Calculations on CdZn₃W₄O₁₆ (P2) ((100) biaxial strain, ε = +2%) with r2SCAN+D3(BJ)-ATM yield a mean electronic relative permittivity of 4.719 and a long-wavelength refractive index (mean over directions) of 2.172.
Calculations on CdPbF₆ (R3̄) with DFT (r2SCAN) yield a lowest optical phonon at the zone centre (negative if imaginary) of 91.57 cm⁻¹, a mean electronic relative permittivity of 2.519, a long-wavelength refractive index (mean over directions) of 1.587 and a birefringence (extraordinary less ordinary index) of 0.033.
Calculations on FrPdO2 (Cmcm) with DFT (r2SCAN) yield a lattice constant a of 5.445 Å, a lattice constant b of 12.54 Å, a lattice constant c of 5.921 Å, a density of 5.936 g/cm³ and a mean distance to the nearest neighbour of 2.233 Å.
Calculations on Sr₆AlFeO₂ (Fm3̄m) (uniaxially strained by -1.5% along [111], zero transverse strain) with MACE-MPA-0 (machine-learned potential) yield a lowest optical phonon at the zone centre (negative if imaginary) of -35.15 cm⁻¹.
With DFT (r2SCAN), we obtain for HfZr₃Ga₄ (Cm) (remark: without LO-TO splitting) a top optical phonon of 254 cm-1.
With GW (G₀W₀@r2SCAN), we obtain for Mg₂Cd₅STe₆ (R3m) a theoretical smallest direct gap of 1.414 eV.
With DFT (PBEsol), we obtain for AlPS₄ (I4̄) (remark: without LO-TO splitting) a top optical phonon of 542 cm-1.
With PET-OMat-S (machine-learned potential), we obtain for Ga₂Al₅As₅Sb₂ (R3m) (remark: without LO-TO splitting) a top optical phonon of 364 cm-1.